First-principles data

compound  symmetry  functional  result
monoclinic Sn$_2$TiTe$_5$Se  Cm, no. 8  rev-vdW-DF2  mean nearest-neighbour (NN) distance of tellurium for a coordination number of 3 2.963 angstrom
monoclinic Sr$_2$Sc$_2$Ag$_2$TeSe$_5$  Cm, no. 8  r²SCAN  mean nearest-neighbour (NN) distance of tellurium for a coordination number of 3 2.880 angstrom; mean nearest-neighbour (NN) distance of selenium for a coordination number of 3 2.693 angstrom